Calculated properties

| compound | space group | system | method | remark | result |
|---|---|---|---|---|---|
| a-HfO2 with an OH site density of 6.7 sites/nm² | - | dichlorobis(cyclopentadienyl)hafnium adsorbed on a full inhibitor layer of acetylacetone (enol) (bound by Hacac + OH* → C5H7O2* + H2O; 3.3 per nm²), less one molecule per cell,, slab cell with a surface area of 1.19 nm² | transition-state theory on rev-vdW-DF2//r²SCAN+rVV10 | not checked against measurements; one patch of a glass that a learned potential made; with estimated vibrations | log10[k_des,mol (s⁻¹)] at 150 °C 12.0 |
| GaAs (F-43m) with Be on 3.12% of the Ga sites (6.9×10²⁰ cm⁻³) | - | periodic array of neutral dopants, at the undoped r2SCAN lattice, no spin-orbit coupling | TASK on r²SCAN geometries | not checked against measurements | hole Fermi energy measured down from the top of the valence band 0.232 eV; conduction band edge energy measured from the Fermi level 1.802 eV |
| zinc-blende BP | - | carbon substitutional on boron, electrically neutral, paramagnetic with 1 unpaired e⁻ | r²SCAN | sensitive to a small gap between the defect's levels | spring constant along the C–P axis for each of the 4 nearest P atoms 5.3 eV/Å² |
| bare α-Al2O3(0001) | - | ordered monolayer of the carboxylic acid C13H26O2 (R-COOH → RCOO* + H*, R = dodecyl, H* on a surface anion), 3.41 molecules per nm², 2 per cell | BEEF-vdW on rev-vdW-DF2 geometries | this kind of calculation missed its lab check; such changes were mostly too negative | coating-induced vacuum level shift without band bending -0.74 eV |
| F-terminated β-Ga2O3(010) (11.6 F/nm²) | - | reaction Ga(OCH3)* + 2 F* → Ga vacancy + GaF2(OCH3)(g) at a top Ga atom (originally bonded to 3 F and 2 O), A = 1.37 nm² per surface cell | RPBE//r²SCAN+rVV10 | not checked against measurements; the surface is metastable, as it has a lower form | desorption energy (E_des) of the etch product 2.42 eV |
| cubic W | Im-3m, no. 229 | arsenic on a lattice site | r²SCAN + defect scattering theory | spin-orbit coupling would change it | residual resistivity per atomic percent in the dilute limit 10.6 μΩ cm per at.% |
| Pca2_1 Hf0.5Zr0.5O2 (010) slab in vacuum (3 cation layers) | - | adsorbate-free, polar along c, Hf and Zr ordered in alternate layers | r²SCAN+rVV10 | not checked against measurements; it may have no barrier to the lower form; only metastable | ECoN in cation layer 1 (numbered from the side with the higher vacuum level) 4.5; ECoN in cation layer 2 (numbered from the side with the higher vacuum level) 6.7; ECoN in cation layer 3 (numbered from the side with the higher vacuum level) 5.4 |
| Si-O bond breaking by acid hydrolysis (H3O⁺, aqueous) in the Si(OH)2F-OSiH3 cluster model of SiO2 | - | explicit solvation by 4 further H2O, 1 mol dm⁻³ etchant, associative mechanism as an alternative to the lowest route found | LC-ωPBE-D3(BJ)/SMD//B3LYP-D4 | this method missed its lab check; probably too high, as the hydronium must stay beside the bond | Gibbs free energy barrier at 25 °C (largest rise from the reactants or any preceding minimum) 68.9 kJ mol⁻¹ |
| gaseous AlMe(NiPr2) | - | name: (diisopropylamido)(methyl)aluminium | ωB97X-D3(BJ) | - | charge on the Al atom from Hirshfeld population analysis (HPA) 0.35 e; Hirshfeld fragment charge of the CH3 ligand -0.18 e; Hirshfeld charge on the diisopropylamido ligand -0.17 e; Hirshfeld atomic spin population of aluminum 0.77; spin population on the CH₃ ligand from Hirshfeld analysis 0.12; Hirshfeld spin population on the diisopropylamido ligand 0.11 |
| gaseous Si(CH3)3(N(C(CH3)(NCH3))(CH3)) | - | p = 10 Pa, p(N2) = 100 Pa | unimolecular rate theory on ωB97M-V//PBE0-D3(BJ) | this method missed its lab check on main-group rates; faster routes may be missing | common logarithm of the upper bound to the total one-step unimolecular thermal decomposition rate in s⁻¹ at 100 °C -25.1; common logarithm of the upper bound to the total one-step unimolecular thermal decomposition rate in s⁻¹ at 200 °C -16.6; common logarithm of the upper bound to the total one-step unimolecular thermal decomposition rate in s⁻¹ at 300 °C -10.4; common logarithm of the upper bound to the total one-step unimolecular thermal decomposition rate in s⁻¹ at 400 °C -5.9; lower bound on the temperature at which the total one-step unimolecular decomposition rate reaches 0.01 s⁻¹ 520 °C |
| Al3V | I4/mmm | 0.2 at.% excess Al, D022 structure | PBEsol + transition-state theory with r²SCAN vibrations | the same calculation in r2SCAN missed its lab check on diffusion in compounds; a lower path may exist | activation energy for net-transport (non-tracer) diffusion of Al along the c axis at 300 °C 3.35 eV; log10 D_Al (cm²/s) at 100 °C, ∥ c, net transport, not tracer -44.9; log10 D_Al (cm²/s) at 300 °C, ∥ c, net transport, not tracer -29.1; log10 D_Al (cm²/s) at 400 °C, ∥ c, net transport, not tracer -24.7 |
| clean Si(001)-2×1 | - | reaction SiH3CH3(g) → SiH2CH3* + H* (dissociative adsorption; SiH2CH3 goes to the Ge atom and H to the Si atom) at neighbouring atoms of two dimers in one row (bare Si and bare Ge), 2.36 nm² cell | r²SCAN+rVV10 | - | transition-state interatomic distance of the Si–Ge bond made in the reaction 2.87 angstrom; transition-state interatomic distance of the H–Si bond made in the reaction 1.68 angstrom; R(Si-H) in the transition-state geometry, bond broken 1.77 angstrom; lower bound on ν‡ (imaginary mode, absolute value) 225 cm-1 |
| reaction Ru(EtCp)2* → Ru(EtCp)* + (EtCp)* on Ru(0001) precovered with 0.6 (EtCp) per nm² | - | lateral cell area: 1.59 nm² | r²SCAN+rVV10//rev-vdW-DF2 | the same calculation in rev-vdW-DF2 missed its lab check on clean surfaces' barriers; DFT didn't follow the whole path | forward activation barrier from the adsorbed reactant 1.37 eV |
| a regular Si-Si bond with added H near the interface of SiO2 on Si(001) | - | 0.2 Å into the amorphous SiO2 from interface 2 | HSE | one site in one model; the passivant doesn't stay bonded at the defect | net spin magnetic moment in charge state -1 0.00 μ_B; minimum bond length at the H atom (H–Si bond), charge state -1 1.5 angstrom; IAO partial charge on H (charge state -1) -0.17 e |
| gaseous MoCl3(NH2)⁻ | - | quartet, anion of: amidotrichloromolybdenum | ωB97X-D3(BJ) | - | zero-point vibrational energy 0.782 eV; lowest harmonic frequency 69 cm-1; maximum harmonic wavenumber ν̃_max 3662 cm-1 |
| rutile TiO2 | - | iridium substitutional on titanium | DD-RSH-CAM | - | luminescence band width at room temperature for capture of a hole by the defect with charge -1 0.61 eV |
| gaseous GeCl2(NH2) | - | name: amidodichlorogermanium | ωB97M-V//ωB97X-D3(BJ) | - | contribution of chlorine 3p atomic orbitals to the molecular orbital holding the excess electron in the relaxed anion 31 %; contribution of germanium 4p atomic orbitals to the molecular orbital holding the excess electron in the relaxed anion 28 %; contribution of germanium 4s atomic orbitals to the molecular orbital holding the excess electron in the relaxed anion 27 %; contribution of nitrogen 2p atomic orbitals to the molecular orbital holding the excess electron in the relaxed anion 7 %; excess-electron orbital RMS radius (optimised anion) 2.0 angstrom |
| gas-phase reaction SnMe3(NHiPr) → SnMe3 + NHiPr | - | - | PBE0-D3(BJ) | - | initial-state Sn-N bond length for the ligand that is lost 2.046 angstrom; cumulative Wiberg-Mayer bond order of the leaving ligand to the remaining fragment 0.81; reciprocal of the compliance constant of the bond that breaks 249 N/m; net Bader charge on the leaving group in the reactant -0.57 e; bond snapping energy (electronic, unrelaxed fragments) 303 kJ mol⁻¹ |
| aqueous equilibrium [Ru(H2O)6]³⁺ + C6H6NO6³⁻ ⇌ [Ru(C6H6NO6)(H2O)2] + 4 H2O | - | ligand, in any protonation state: nitrilotriacetate | ωB97M-V/C-PCM//B3LYP-D4 with no outer waters | the same calculation in ωB97M-V/SMD missed its lab check | common logarithm of the equilibrium binding constant at 25 °C 76.6 |
| gaseous RuCl2 | - | - | ωB97M(2)//PBE0-D3(BJ) | spin-orbit coupling is treated only roughly | energy of the broken-symmetry triplet relative to the quintet 81.5 kJ/mol |
| gas-phase reaction SbCl3(OMe2) → SbCl3 + Me2O | - | - | PBE0-D3(BJ) | a ligand is only loosely held | initial-state Sb-O bond length for the ligand that is lost 2.711 angstrom; cumulative Wiberg-Mayer bond order of the leaving ligand to the remaining fragment 0.11; net Bader charge on the leaving group in the reactant 0.02 e; bond snapping energy (electronic, unrelaxed fragments) 44 kJ mol⁻¹ |
| rhombohedral BaTiO3 | - | chromium substitutional on barium | G0W0 from r²SCAN + r²SCAN relaxation energies | less sure for a partly filled d or f shell; the host's gap is unsure; not converged with the cell's size; not checked against measurements | (4+/3+) CTL above the VBM 0.32 eV |
| Al(C2H5)2F* → Al(C2H5)F* + C2H5* on Al/Co-terminated CoAl(110) | - | - | harmonic transition-state theory on optB88-vdW//rev-vdW-DF2 | the same calculation in rev-vdW-DF2 missed its lab check on barriers | base-10 logarithm of the forward reaction rate constant in s⁻¹ at 200 °C 12.5; base-10 logarithm of the forward reaction rate constant in s⁻¹ at 300 °C 12.5; base-10 logarithm of the forward reaction rate constant in s⁻¹ at 400 °C 12.5; log10 of the reverse rate constant in s⁻¹ at 300 °C, per site at unit coverages 8.8; log10 of the fraction of gas-phase collisions with the surface that lead to reaction at 300 °C 0.0 |
| interstitial molecular H2 in amorphous indium gallium oxide (In:Ga = 2:1) | - | void-adjacent site average | HSE06 (relaxed in HSE06) + transition-state theory with r²SCAN prefactors | a learned potential made the glass; not checked against measurements | lg of the lowest-barrier H2 → metal–H + hydroxyl rate in s⁻¹, 0 charge state, 100 °C 3.8; lg of the lowest-barrier H2 → metal–H + hydroxyl rate in s⁻¹, 0 charge state, 250 °C 6.3; lg of the lowest-barrier H2 → metal–H + hydroxyl rate in s⁻¹, 0 charge state, 400 °C 7.6 |